Computed values

Task: estimate the DD-PBE0 on HSE06 geometries result for the point defect Ca(Ga) in wurtzite GaN (charge 0, spin 1/2, about Cs symmetry, nucleus: Ga with 4 N at 1.93 to 1.96 Å, 1.96 Å from the atom with the most spin, mean of 2 alike) (remark: the isotropic part lacks core polarization).
Answer: A_iso(⁶⁹Ga) -92.4 MHz and b(⁶⁹Ga) (axial hf term, A∥ = a + 2b) 1.78 MHz

Task: estimate the HSE06 hybrid DFT result for the point defect W(Ga) in monoclinic Ga2O3 (charge 0, spin 3/2, on the Ga site with 6 O at a mean 2.00 Å, about Cs symmetry, nucleus: Ga with 4 O at 1.82 to 1.86 Å, 3.4 Å from the atom with the most spin, mean of 2 alike) (remark: the isotropic part lacks core polarization).
Answer: A_iso(⁶⁹Ga) 25.8 MHz and b(⁶⁹Ga) (axial hf term, A∥ = a + 2b) 0.96 MHz